First-principles data

Ge1 Ru1 Sc1 in Pnma by r2SCAN -> number of 3d electrons per scandium atom in filled states 1.8, centroid of the occupied Sc 3d PDOS (E_F = 0) -1.89 eV, number of 4d electrons per ruthenium atom in filled states 7.5, centroid of the occupied Ru 4d PDOS (E_F = 0) -2.17 eV, number of 4s electrons per germanium atom in filled states 1.3, centroid of the occupied Ge 4s PDOS (E_F = 0) -9.20 eV
Al1 In5 Sr6 in Cmmm by r2SCAN -> real part ε_1 of the complex permittivity for 633 nm light -8.1, ε″(633 nm) 10
Cs3 F6 K1 Rb2 in C2/m by r2SCAN + spin-orbit coupling -> energy separation of the spin-split valence bands 0.00 meV, k-linear spin-splitting coefficient of the valence band 0.00 eV Å, spin-splitting energy ΔE (CB) 0.00 meV, conduction-band spin-splitting coefficient α 0.00 eV Å
La2 P3 Pd6 in P-62m by r2SCAN -> number of 3p electrons per phosphorus atom in filled states 3.6, centroid of the occupied P 3p PDOS (E_F = 0) -4.30 eV
As4 Mg1 Si2 Zn1 in I-4 by r2SCAN -> in-plane (ab) hole effective mass 0.49 m₀, c-axis hole effective mass 0.30 m₀
Ba1 Ge5 in Imma by r2SCAN -> partial DOS of Ba 5d states at E_F per eV and Ba atom 0.20, partial DOS of Ge 4s states at E_F per eV and Ge atom 0.054, partial DOS of Ge 4p states at E_F per eV and Ge atom 0.17
neodymium disilicate (Nd2Si2O7) in P2_1/c by r2SCAN shifted to the HSE06 gap (remark: 4f levels left out) -> photon energy at which the direct absorption coefficient reaches 1 μm⁻¹ 6.70 eV, computed optical absorption onset relative to E_g 0.34 eV, photon energy at which the direct absorption coefficient reaches 10 μm⁻¹ 7.57 eV, α at 589 nm (direct transitions only) 0.00 per μm, ideal solar cell efficiency for a 0.5 μm thick absorber with direct absorption only 0.0 %
Au6 Pd2 Ti1 in C2/m by r2SCAN -> d_NN(Ti–Pd) 2.77 Å, d_NN(Pd–Au) 2.79 Å, d_NN(Ti–Au) 2.79 Å, Au–Au nearest-neighbor distance 2.82 Å
Nb1 Se4 V2 in C2/m by r2SCAN -> elastic modulus c44 53.7 GPa, elastic modulus c55 54.7 GPa, elastic modulus c66 57.4 GPa, elastic modulus c15 -0.8 GPa, elastic modulus c25 11.6 GPa, elastic modulus c35 21.6 GPa
BaH2Cl4 in Fddd by r2SCAN+rVV10 -> number of 5p electrons per barium atom in filled states 6.0, barium 5p band centre (filled states only, valence band top at zero) -10.33 eV, number of 1s electrons per hydrogen atom in filled states 0.5, hydrogen 1s band centre (filled states only, valence band top at zero) -4.66 eV, number of 3p electrons per chlorine atom in filled states 5.6, chlorine 3p band centre (filled states only, valence band top at zero) -1.03 eV
Li3 Mn1 N3 Sr1 in R-3 by r2SCAN -> V_zz(Li) 0.11 ×10²¹ V/m², EFG asymmetry (Li) 0.81, size of the Li NMR quadrupolar coupling C_Q 0.106 MHz, Li NQR frequency ν_NQR (highest line) 0.059 MHz, V_zz(Sr) -5.04 ×10²¹ V/m², EFG asymmetry (Sr) 0.00
LaZrSe3 in Cmcm by r2SCAN+rVV10 -> size of the Zr NMR quadrupolar coupling C_Q 14.1 MHz, Zr NQR frequency ν_NQR (highest line) 4.10 MHz
Bi1 La6 Te5 in C2/m by r2SCAN+rVV10 -> mean net atomic charge of La from Bader analysis 1.51 e, mean net atomic charge of Bi from Bader analysis -1.66 e, mean net atomic charge of Te from Bader analysis -1.48 e
Ba5Pt2 in C2/c by r2SCAN -> ω_p 1.37 eV, Fermi-surface rms average of v_F 2.02 ×10⁵ m/s, figure of merit ρ_0λ 58.0 ×10⁻¹⁶ Ω m², smallest intraband plasma frequency 1.26 eV, largest principal plasma frequency 1.48 eV, product of bulk resistivity and mean free path (ρ_0λ) along the optimal axis 49.3 ×10⁻¹⁶ Ω m²
SmPaGe2O8 in I-4m2 by r2SCAN -> average electron effective mass 34.00 m₀
Br6 Ce1 K3 in P2_1/c by r2SCAN+U -> average Bader volume of K 23.0 Å^3, average Bader volume of Ce 21.0 Å^3, average Bader volume of Br 46.5 Å^3